Calculated properties

Within rev-vdW-DF2, the reaction Mo((CH3)3CN)2(N(CH3)2)2* + O* → Mo((CH3)3CN)2(CH3NCH2)(N(CH3)2)* + OH* on Mo(110) precovered with 9.1 O per nm² (surface cell area 1.75 nm²) (remark: this method missed its lab check on clean surfaces' barriers; the layer rearranges into a higher form than its reference, and a lower one may exist) is found to have an activation barrier from the separately adsorbed reactants of 1.34 eV.
the reaction cyclo[C(CH(CH2)2)CHCC(CH3)(O)CHCH]* + O* → cyclo[C(CH(CH2)2)CCHC(CH3)(O)CCH]* + OH* on Ru(10-15) was studied in r2SCAN+rVV10//rev-vdW-DF2 (remark: the same calculation in rev-vdW-DF2 missed its lab check), where its activation barrier from the separately adsorbed reactants equals 1.48 eV.